Simulation summary

Task: estimate the vdW-DF2 result for SiGe₂C (P3m1) (remark: doubtful: it includes the strain energy of another functional's geometry).
Answer: E_f 0.96 eV per atom

Q: What does HSE06 hybrid DFT give for BaHfV₂O₈ (P-3m1)?
A: The E_f is -3.04 eV per atom.

Q: What does DFT-LDA give for MoIrCo (P21/m) (remark: doubtful: it includes the strain energy of another functional's geometry)?
A: The E_f is -0.21 eV per atom.

Task: estimate the r²SCAN+rVV10 result for Ba6Bi3Se2 (I4/mmm).
Answer: E_f -1.39 eV per atom

Task: estimate the r²SCAN+rVV10 result for RaNiCl6 (R-3m).
Answer: E_f -1.48 eV per atom

Q: What does r2SCAN meta-GGA give for CuZnAs (P6₃mc)?
A: The E_f is -0.11 eV per atom.

Task: estimate the r2SCAN meta-GGA result for BaPbRhGe₂ (I4mm).
Answer: E_f -0.52 eV per atom

Task: estimate the MACE-MPA-0 (machine-learned potential) result for Pd4Ag3Al (I4/mmm).
Answer: E_f -0.31 eV per atom

Task: estimate the r2SCAN meta-GGA result for Ag₃In₂ (P-3m1).
Answer: E_f -0.03 eV per atom

Q: What does r2SCAN meta-GGA give for BaCa₃O₄ (Pm-3m)?
A: The E_f is -2.96 eV per atom.

Q: What does SevenNet-0 (machine-learned potential) give for ZrNiZnSi₂ (I-4m2)?
A: The E_f is -0.53 eV per atom.

Q: What does DFT (PBEsol) give for Mn₂Co₃Si (P-3m1)?
A: The E_f is -0.32 eV per atom.

Q: What does r2SCAN meta-GGA give for InAlTe₂ (Cm)?
A: The E_f is -0.45 eV per atom.

Task: estimate the WC result for In₂Al₄N₃As₃ (P3m1) (remark: doubtful: it includes the strain energy of another functional's geometry).
Answer: E_f -0.39 eV per atom

Task: estimate the DFT-LDA result for Ta8Ru3Zn (P4/mmm) (remark: doubtful: it includes the strain energy of another functional's geometry).
Answer: E_f -0.15 eV per atom

Task: estimate the RPA@PBEsol result for NiCu (Pm-3m) (remark: doubtful: it includes the strain energy of another functional's geometry).
Answer: E_f 0.10 eV per atom